First-principles data

We ran transition-state theory on optB88-vdW//r2SCAN+rVV10 on the reaction Ru(acac)2(CO)2 → Ru(acac)2(CO)* + CO (Ru(acac)2(CO)2 = bis(acetylacetonato)dicarbonylruthenium) at a full inhibitor layer of (dimethylamino)trimethylsilane (bound by SiMe3(NMe2) + H* → SiC3H9* + C2H7N; 2.8 per nm²) on amorphous SiO2 with 4.1 OH per nm² (1.45 nm² cell, gas at 10 Pa) (remark: not checked against measurements; a higher saddle may lie on the way; from a constrained structure, not a true saddle; one patch of a glass that a learned potential made; the slab has a lower form; with estimated vibrations) and found that its Arrhenius activation energy of the reaction from the adsorbed state (250 °C) is 3.15 eV, its log10 of the rate constant of the reaction from the adsorbed state in s⁻¹ (250 °C) is -19.3, its log10 of the reverse rate constant in s⁻¹ (250 °C) is 9.4 and its log10 of the reaction probability per collision (250 °C) is -27.9.